Computed values

PBEsol predicts that AuNi$_3$Sn$_3$ (Cm, #8) has a formation energy of -0.2 eV per atom.
r²SCAN+rVV10 gives NiSn (P6/mmm, #191) a density of states within about 0.2 eV of the Fermi level of 0.596 states/eV per atom.
r²SCAN+rVV10 predicts that a (100)-oriented surface of Sr$_2$ZnPAs (P2$_1$/m, #11) (film thickness 21.1 Å) has an ionization potential of 3.2 eV.
r²SCAN+D3(BJ)-ATM predicts that a (010)-oriented surface of ordered In$_{0.4}$Ga$_{0.6}$P$_{0.4}$Sb$_{0.6}$ (Cm, #8) (film thickness 8.5 Å) has an ionization potential of 5.1 eV.
r²SCAN+rVV10 predicts that GeSbTe3 (Cm) has a density of states within about 0.4 eV of the Fermi level of 0.487 states/eV per atom.
PET-OMat-S (machine-learned potential) predicts that PdCrO$_4$ (I4$_1$md, #109) has a volume of 10 Å³ per atom.
r²SCAN+rVV10 gives a (110)-oriented surface of Sc$_4$AsSe$_4$ (I4/m, #87) (film thickness 18.0 Å) a work function of 3.8 eV.
rev-vdW-DF2 gives WMo$_2$O$_8$ (P-3m1, #164) a formation energy of -2.1 eV per atom.
HSE06 gives a neutral Sn-on-Zr antisite (next to 3 C) in Zr4Sn2CN (P-3m1) (32-atom cell) a density of states within about 0.4 eV of the Fermi level of 0.346 states/eV per atom.
PET-OMat-S (machine-learned potential) predicts that CsAcTe$_2$ (R-3m, #166) has a bulk modulus of 22 GPa.
r2SCAN predicts that Mn$_2$CrGeN (I4/mcm, #140) has a density of states within about 0.2 eV of the Fermi level of 0.651 states/eV per atom, a spin polarisation near the Fermi level of 22.90 % and a largest spin moment on one atom of 2.781 μB.
PBEsol gives TaNbO$_5$ (Pmc2$_1$, #26) a mean electronic relative permittivity of 4.240 and a long-wavelength refractive index (mean over directions) of 2.059.
LDA gives a slab cut parallel to the (100) plane of Rb$_2$NiSb$_2$ (thickness ≈ 7 Å, indices referred to the ordered cell, As substituted for the outermost Sb) an ionization potential of 2.1 eV.
WC predicts that Sc$_2$ZnN (Cmcm, #63) has a density of states within about 0.4 eV of the Fermi level of 0.515 states/eV per atom.
r²SCAN-L predicts that a neutral O interstitial in In2NP (Cm) (36-atom cell) has a calculated gap between filled and empty levels of 0.000 eV.
HSE03 predicts that a (001)-oriented surface of FeCo$_4$Ni$_7$ (P-1, #2) (film thickness 6.0 Å) has a calculated band gap of 0.0 eV.